Simulation summary

| crystal | space group | theory | formation energy [eV per atom] |
|---|---|---|---|
| tetragonal AgPt<sub>3</sub>Ru<sub>2</sub> | P4/mmm, no. 123 | DFT-LDA | 0.05 |